monoclinic ordered In0.5Ga0.5S(1 0 0) surface (space group C2/c), 11.7 Å thick
functional: DFT-PBEsol
E_surf: 0.10 J/m2

Ba6Pd2Zn (space group P-31m), (11-20) surface, 11.8 Å film
functional: DFT (r2SCAN)
E_surf: 0.47 J/m2

MgIn6Sn2 (space group P-3m1), (0001) surface, 9.9 Å film
functional: SevenNet-0 (machine-learned potential)
E_surf: 0.31 J/m2

tetragonal Pt1 Ta8(1 0 0) surface (space group I4/mmm), 19.2 Å thick
functional: PET-OMat-S (machine-learned potential)
E_surf: 2.99 J/m2

orthorhombic Ti1 Zn6 Zr5(0 1 0) surface (space group Cmmm), 13.8 Å thick
functional: hybrid DFT (HSE06)
remark: doubtful: it includes the strain energy of another functional's geometry
E_surf: 1.88 J/m2

trigonal Rh3 Y2 Zr1(10-10) surface (space group P-3m1), 16.3 Å thick
functional: DFT (r2SCAN)
E_surf: 1.37 J/m2

ZrCuGaSe3 (space group Cmcm), (010) surface, 13.4 Å film
functional: DFT-PBEsol
E_surf: 0.17 J/m2

monoclinic Ba1 Ir4 La8(1 1 0) surface (space group C2/m), 4.1 Å thick
functional: MACE-MPA-0 (machine-learned potential)
E_surf: 0.66 J/m2

orthorhombic Pb1 Sr2(0 1 0) surface (space group Pnma), 10.9 Å thick
functional: HISS
remark: doubtful: it includes the strain energy of another functional's geometry
E_surf: 0.62 J/m2

trigonal Cr2 Mn3 V4(10-11) surface (space group P-3m1), 12.6 Å thick
functional: DFT (r2SCAN)
E_surf: 3.46 J/m2

cubic Li1 O2(0 0 1) surface (space group Pa-3), 4.8 Å thick
functional: DFT-PBEsol
remark: doubtful: the cells may be in different spin or electronic states, so their differences needn't come from the stated change
E_surf: 0.02 J/m2

hexagonal Ca1 Ge1 Sr1(10-10) surface (space group P-62m), 13.9 Å thick
functional: PET-MAD-S 1.6 (machine-learned potential)
E_surf: 0.74 J/m2

PbSnSSe (space group P21/m), (010) surface, 6.3 Å film
functional: TPSS
remark: doubtful: it includes the strain energy of another functional's geometry
E_surf: 0.36 J/m2

orthorhombic Cu1 Sn2(1 0 0) surface (space group Pnma), 8.0 Å thick
functional: hybrid DFT (HSE06)
remark: doubtful: it includes the strain energy of another functional's geometry
E_surf: 0.61 J/m2

tetragonal Ir1 Li4 O5(1 1 0) surface (space group I4/m), 9.4 Å thick
functional: MACE-MPA-0 (machine-learned potential)
E_surf: 0.60 J/m2

monoclinic Mn2 Ni4 Zn3(0 0 1) surface (space group C2/m), 7.4 Å thick
functional: DFT (r2SCAN)
remark: doubtful: it includes the strain energy of another functional's geometry
E_surf: 1.73 J/m2

rhombohedral ordered K0.8Na0.2At(11-20) surface (space group R-3m), 10.0 Å thick
functional: PET-MAD-S 1.6 (machine-learned potential)
E_surf: 0.17 J/m2

orthorhombic As1 Ga2 In1 N2(1 0 0) surface (space group Imm2), 5.2 Å thick
functional: hybrid DFT (HSE06)
remark: doubtful: it includes the strain energy of another functional's geometry
E_surf: 0.84 J/m2

Cd4S3Se (space group C2/m), (010) surface, 7.7 Å film
functional: hybrid DFT (HSE06)
remark: doubtful: it includes the strain energy of another functional's geometry
E_surf: 0.54 J/m2

double perovskite Ca2ScSbO6(0 1 0) surface, 8.5 Å thick
functional: DFT-PBEsol
E_surf: 1.40 J/m2

cubic Al1 Pd1 Ti1 Zn1(1 1 0) surface (space group F-43m), 8.7 Å thick
functional: DFT-PBEsol
E_surf: 1.51 J/m2

Zr4RhGa (space group I422), (100) surface, 9.9 Å film
functional: hybrid DFT (HSE06)
remark: doubtful: it includes the strain energy of another functional's geometry
E_surf: 1.92 J/m2

tetragonal Cu1 Nb2(1 0 1) surface (space group I4/mcm), 5.7 Å thick
functional: DFT (r2SCAN)
E_surf: 2.39 J/m2

orthorhombic Ag1 W3(0 1 0) surface (space group Immm), 8.8 Å thick
functional: PET-OMat-S (machine-learned potential)
E_surf: 2.26 J/m2